According to B3LYP-D4/C-PCM, the aqueous cleavage of the Si-Si bond of SiH-Si at a corner of a ten-atom cage cut from silicon and capped with H, as on a (111) face (a cluster model of silicon) by acid hydrolysis with H3O⁺ (3 further explicit waters, etchant at 1 mol/L, direct path with no adduct) (remark: this method missed its lab check; probably too high, as the hydronium must stay beside the bond) has a ΔG at 25 °C from the lower to the upper of the two points defining the ωB97M-V barrier of 211.2 kJ mol⁻¹.

According to hybrid DFT (HSE06), an Al substitutional on Hf in HZO (space group No. 7) (net spin 1 μB at charge 0 and 0 μB at charge -1) (remark: the same atoms are lower as another defect) has a (0/−) thermodynamic transition level above the valence band edge of 1.05 eV and a (0/−) thermodynamic transition level below the conduction band edge of 4.56 eV.

At the PBEsol on r2SCAN geometries level, an added P atom in a-MoN (relaxed from the largest voids, mean over sites) (remark: not checked against measurements; a learned potential made the glass) shows an E_sol (ref. bulk P) of 0.01 eV.

At the r2SCAN on HSE06 geometries level, a Mo substitutional on Zr in baddeleyite (zirconia) (charge -1, spin 3/2, about C1 symmetry, nucleus: O with 2 Zr at 2.04 to 2.08 Å and 1 Mo at 2.06 Å, 2.06 Å from the atom with the most spin) shows a Voronoi atomic spin population ρ of 0.071 electrons.

According to PBE0-D3(BJ)//ωB97X-D3(BJ), the gas-phase oxidative addition Ir(acac)(CO)2 + H2S → IrH(acac)(SH)(CO)2 (acac: acetylacetonate) (remark: the same calculation in ωB97M-V missed its lab check on activation energies) has a singlet TS enthalpy relative to isolated reactants (T = 298 K) of 72.4 kJ mol⁻¹.

According to rev-vdW-DF2, the band of the rock of CH2 bonded to C and Ru (mixed with the rock of CH3 bonded to C; twist of CH2 bonded to C and Ru; one mode per cell) at the reacting site after the step Ru(dmbd)(CO)3 → Ru(dmbd)(CO)2* + CO (dmbd = 2,3-dimethylbutadiene) on β-Si₃N₄(0001) with 6.0 NH₂/nm² and 6.0 NH/nm² (1.5 nm² cell) (remark: not checked against measurements; the product may have lower forms) has an absolute IR intensity A per cell (E-field perpendicular to the surface) of 1.2 km/mol.

At the HSE06 on r2SCAN geometries level, an O atom (neighbours Zn at 1.90 Å (which has 3 O), Ga at 1.90 Å (4 O), Zn at 2.02 Å (4 O); 3.12 Å from the defect) at an O vacancy with one H 3.7 Å away (charge -1; as H on metal; the missing O was bonded to 2 Ga and 1 Zn; the metals nearest to the vacant site are Zn at 1.4 Å, In at 1.9 Å, Zn at 2.3 Å, Ga at 3.0 Å and Zn at 3.3 Å) in amorphous In-Ga-Zn-O (In:Ga:Zn = 1:1:2) (remark: such values missed their lab check; a learned potential made the glass; metals trap two of the electrons, and in HSE06 such forms are almost never as stable as charge +1) shows a C_Q(¹⁷O) of 3.04 MHz and a quadrupolar asymmetry parameter ηQ of 0.46.

According to TASK on r2SCAN+rVV10 geometries, a shorted capacitor of wurtzite Al0.67Sc0.33N (0001) between Ti-ended TiN(111) electrodes (8 cation planes thick, ordered alloy with zigzag chains of the rarer cation, rock-salt TiN strained to fit the film, abrupt single-domain model, with Hf in place of all the outermost cations at its top interface) (remark: not checked against measurements; the electrode is strained by up to 5.6%) has a difference in average electron barrier height of the two interfaces (polarization up minus down) of -0.67 eV.

According to PBE0-D3(BJ)//ωB97X-D3(BJ), the gas-phase abstraction Ru(cymene)(tmm) + F → Ru(cyclo[C(CH(CH3)2)CHCHC(CH2)CHCH])(tmm) + HF (cymene: p-cymene, tmm: trimethylenemethane) (remark: the same calculation in ωB97M-V missed its lab check on transition metals' reaction enthalpies) has a ΔHr(T = 298 K) of -182.5 kJ mol⁻¹.

According to r2SCAN+rVV10, Sn-alloyed polar Pca2₁ ZrO₂ with Sn on 6.25% of cation sites ((001) film at -2% biaxial strain, one quasi-random Zr30Sn2O64 cell, uniform polarization reversal with the polar and spacer layers swapping roles) (remark: this method missed its lab check; real films switch at far lower fields) has an ideal coercive field from the steepest point of the switching energy profile, forward of 11.7 MV/cm and an intrinsic Ec from the steepest slope of the path (backward) of 11.7 MV/cm.

At the r2SCAN molecular dynamics level, one impact of a neutral 25 eV Ar atom on chlorinated monoclinic HfO₂(1̄11) with 2.3 terminal Cl per nm² and 6.9 bridging Cl per nm² (incident along the normal, aimed at a point 0.1 Å from the highest Hf atom, on a line that passes 0.10 Å from Hf at the top and 1.27 Å from O 1.5 Å below the top, slab at 0 K, depths below the host's highest atom, negative above it) (remark: the total energy wasn't well conserved; one trajectory, not a mean) shows a substrate kinetic energy Ek at 516.4 fs of 5.08 eV.

At the transition-state theory with Eckart tunneling on CCSD(T)//ωB97X-D3(BJ) level, the reaction RhCl₃(g) + SiHCl₃(g) → Rh(SiCl₃)Cl₂(g) + HCl(g) (remark: not checked against measurements; a ground state's spin is unsure; overstated, as the saddle lies below the reactants; its basis overbinds saddles with such heavy atoms, so the barrier is probably too low) shows a base-10 logarithm of the limiting high-pressure rate constant k∞ in cm³ molecule⁻¹ s⁻¹ at 100 °C of -9.6, a base-10 logarithm of the limiting high-pressure rate constant k∞ in cm³ molecule⁻¹ s⁻¹ at 200 °C of -9.6, a base-10 logarithm of the limiting high-pressure rate constant k∞ in cm³ molecule⁻¹ s⁻¹ at 300 °C of -9.6 and a base-10 logarithm of the limiting high-pressure rate constant k∞ in cm³ molecule⁻¹ s⁻¹ at 400 °C of -9.7.

According to harmonic transition-state theory on rev-vdW-DF2, the reaction SiBrI2* → SiI2* + Br* on Si-terminated C49-TiSi2(021) (axes a < c < b) (remark: this method missed its lab check on barriers; an adsorbate has partly split; the surface itself rearranges) has a log10 of the reverse rate coefficient in s⁻¹ per surface site at 300 °C, for unit coverages of the reacting species of 5.0.

According to HSE06//r2SCAN+rVV10, the reaction 1/2 H2(g) → H(surface) on clean GaN(101̄0) surface after uptake of 6.1 H atoms/nm² (0.99 nm² cell) (remark: not checked against measurements) has a cumulative average reaction energy up to this coverage, starting from zero of -0.97 eV and an avg. reaction energy, initial coverage 4.1 nm⁻², final coverage as stated of -0.88 eV.

At the HSE06 on r2SCAN geometries level, an In atom (bonded to 6 O; 2.99 Å from the defect) at interstitial H (charge +1; as a hydroxyl; nearest metals In at 2.6 Å, Ga at 2.7 Å, In at 2.7 Å, In at 2.9 Å and In at 3.0 Å) in amorphous In-Ga-Zn oxide (In:Ga:Zn = 3:1:1) (remark: such values missed their lab check, which had only other elements; a learned potential made the glass) shows a nuclear quadrupole interaction constant C_Q(¹¹⁵In) of 134 MHz.

At the DFT (r2SCAN) level, substitutional Si on the C site near the interface of SiO₂ on the polar faces of 4H-SiC, model 3 (0.5 Å into the 4H-SiC from interface 2, the C face, (000-1), of 4H-SiC against SiO2, at a site bonded to 4 Si, Fermi level at the VBM of 4H-SiC, against Si and graphite) (remark: one site in one model; not converged with the cell's size; not checked against measurements) shows a formation energy for a defect charge of +2 of 3.84 eV.

According to r2SCAN+rVV10, a shorted capacitor of polar (Pca21) ZrO2 (111) between Ru(0001) electrodes (6 cation planes thick, hcp Ru strained to fit the film, abrupt single-domain model, polarization counted from cubic fluorite, with 1/2 O removed and 1/2 N added for each outermost cation at its top interface, polarized away from the top interface, at the interface that the polarization points toward) (remark: not checked against measurements) has a density of atomic contacts across the interface between film-side O and electrode-side Ru of 6.6 per nm², a length of the shortest contact between oxygen in the film and ruthenium in the electrode of 2.03 Å, an interatomic distance averaged over O(film)···Ru(electrode) contacts of 2.09 Å, a density of atomic contacts across the interface between film-side Zr and electrode-side Ru of 30.6 per nm², a length of the shortest contact between zirconium in the film and ruthenium in the electrode of 2.96 Å and an interatomic distance averaged over Zr(film)···Ru(electrode) contacts of 3.35 Å.

At the rev-vdW-DF2 level, Al(CH3CH(CH2)CH3)3 adsorbed on Al/Sc-terminated Al3Sc(111) precovered with 6.9 Br per nm² (2.03 nm² cell) (remark: this method missed its lab check on clean surfaces) shows an adsorption energy E_ads (negative = bound) of -0.77 eV.

At the hybrid DFT (HSE06) level, a Cr substitutional on B in cubic boron arsenide (space group No. 216) (net spin 2 μB at charge +1 and 3 μB at charge 0) (remark: may be a broken-symmetry spin state; such energies were too low in their lab check) shows an Eem for electron capture at q = +1 (vertical, if radiative) of 1.33 eV, a vertical photoionization energy for electron emission from charge state 0 of 1.72 eV, a vertical photoluminescence energy for hole capture at charge 0 of 0.10 eV and a vertical absorption energy for exciting a valence band electron to the defect at charge +1 of 0.49 eV.

According to DFT (r2SCAN), an O vacancy with added F near the interface of amorphous HfO2 on amorphous In2O3 (6.5 Å into the amorphous In2O3 from interface 1) (remark: one site in one model; a lower structure may be missing; not checked against measurements) has a F dissociation energy to interstitial F 5.8 Å into a-In₂O₃, EF at the VBM of a-In₂O₃ of 1.97 eV.

According to r2SCAN with semicore states, an O atom (bonded to 2 In and 1 Zn at 2.00 to 2.11 Å) in amorphous In-Ga-Zn-O (In:Ga:Zn = 4:1:1) (defect-free, quenched sample 6) (remark: such values missed their lab check; a learned potential made the glass) has a C_Q(¹⁷O) of 3.56 MHz.

According to r2SCAN+rVV10, the band of the Ru-C stretch of CH bonded to two C and Ru (one mode per cell) at the reacting site after the step RuCp2 → C10H9Ru* + H* (RuCp2 dissociates at a C-H bond of a ring) on iridium(111) carrying a quarter monolayer of oxygen in fcc hollows, (2×2) (1.0 nm² cell) (remark: the product may have lower forms) has a d_avg of the bonds involved in the stretching mode of 2.174 Å, a longitudinal Cartesian force constant between the bonded atoms of 6.5 eV/Å² and a share of the assigned vibration in the band of 44 %.

At the r2SCAN+rVV10 level, initially bare anatase TiO2(001), after replacing 0.8 O per nm² by S (1.28 nm² cell) (remark: the starting surface has a lower form) shows a vacuum-level shift ΔE_vac from the unmodified surface, with the slab-interior potential as reference of 0.34 eV.

According to hybrid DFT (HSE06), interstitial F in α-quartz SiO2 (space group P3221) (net spin 0 μB at charge +1 and 1 μB at charge 0, in a metastable form at charge +1) (remark: the same atoms are lower as another defect; such values missed their lab check) has an E_rel (q = 0, from the q = +1 geometry) of 5.43 eV.

According to r2SCAN ΔSCF on r2SCAN+rVV10 geometries, a surface Y atom (bonded to 5 O and F, and to O of the adsorbate; 1.2 Å below the adsorbate-free surface's top heavy atom) beside reacted MoO2Cl2 (split into ClMoO2 (on O and Y) and Cl (on Y)) on fluorinated bixbyite Y2O3(111), with 3.1 bridging F per nm² (coverage 0.52 per nm²) (remark: its lab check passed, but had no case like this; its calibration, in a metal, may not carry over; other products may be lower; less sure for a transition metal in a compound) has an EB(Y 3d5/2) (adsorbate-free surface E_vac = 0, calibrated to one experimental line) of 161.64 eV.

According to ωB97M-V/SMD//B3LYP-D4, the Si–Cl bond-breaking reaction of SiH₃-Cl with HF in water (3 further explicit waters, etchant at 1 mol/L, associative path) (remark: this method missed its lab check) has a gas-phase ΔEel part of the activation Gibbs energy at 25 °C of -0.1 kJ mol⁻¹, a continuum solvation contribution to ΔG‡ at 25 °C of -14.7 kJ mol⁻¹, a zero-point correction to the Gibbs free energy barrier at 25 °C of 1.4 kJ mol⁻¹, a ΔH‡_thermal (25 °C, excl. ZPE) of 1.1 kJ mol⁻¹ and a contribution of the entropy of activation to ΔG‡ at 25 °C (−TΔS‡) of 39.6 kJ mol⁻¹.

According to DFT-PBEsol, Zn-substituted perovskite CaTiO₃ (1 Zn on Ca sites per 8 formula units) (stress-free, space group Pm, pseudocubic axes a ≤ b ≤ c, single domain at 0 K and fixed strain) (remark: the same calculation in r2SCAN+rVV10 missed its lab check; the perovskite cell's tilts and polarity may come from its cation order; the cell is polar, so this may be a frozen ferroelectric's response; r2SCAN+rVV10 overestimates undoped CaTiO3's permittivity) has a mean static relative permittivity of 94.2, a static relative permittivity along the a axis of 129, a total (electronic + ionic) dielectric constant along b of 115 and a static k value in the c direction of 38.2.

According to r2SCAN-D4/SMD//B3LYP-D4 with 12 explicit outer waters, the aqueous-phase conversion of [Ru(NO₃)₂(H₂O)₄]⁺ to [Ru(NO₃)₂(OH)(H₂O)₃] with release of H⁺ (ligand, in any protonation state: nitrate) (remark: the same calculation in ωB97M-V/SMD missed its lab check; the method's mean absolute error on like measurements is 2.6 log units) has a pKa value at 25 °C of 0.6.

At the optB88-vdW//rev-vdW-DF2 level, AlI₃(ads) on (Al,Ni)-terminated NiAl(110) with Cl preadsorbed at 7.5 nm⁻² (0.94 nm² cell) (remark: the same calculation in rev-vdW-DF2 missed its lab check on clean surfaces; it may split as it lands) shows an adsorption energy E_ads (negative = bound) of -1.31 eV.

At the HSE06 on r2SCAN geometries level, an O atom (bonded to 3 Ga and 1 Zn; 2.62 Å from the defect) (the higher in coupling of 2 such) at an O vacancy holding two H (charge 0; as two H on metals; the missing O was bonded to 2 Ga and 1 Zn; nearest metals Ga at 1.7 Å, Ga at 1.9 Å, Zn at 2.0 Å, Zn at 3.0 Å and Ga at 3.1 Å) in amorphous GaZnO_x (Ga/Zn = 2/1) (remark: such values missed their lab check; a learned potential made the glass) shows a C_Q(¹⁷O) of 3.50 MHz.

According to DD-PBE0 on HSE06 geometries, a Si substitutional on Al paired with a Si substitutional on Al in α-alumina (charge -1, spin 1/2, about C3 symmetry) (remark: this charge is never the stable one) has a total spin population on the Al atoms of 0.06 electrons, a total spin population on the O atoms of 0.42 electrons and a total spin population on the Si atoms of 0.52 electrons.

At the rev-vdW-DF2 level, the reaction cyclo[CCCH2CHCHCHCHCH2]* → cyclo[CCCH2CHCHCHCHCH]* + H* on Al/Cu-terminated θ-CuAl2(101) (remark: this method missed its lab check) shows an ETS − EIS, with the adsorbed reactant as initial state of 1.12 eV.